Ba4Al3Si5 (P-6m2) by r²SCAN => states at the Fermi level 0.44 per eV per atom
RbFeVSe3 (P2_1/m) by r²SCAN => states at the Fermi level 0.22 per eV per atom
Nb6Ir7Al16 (Fm-3m) by r²SCAN => states at the Fermi level 0.40 per eV per atom
RhPt3Sn4 (P2/m) by r²SCAN => states at the Fermi level 0.39 per eV per atom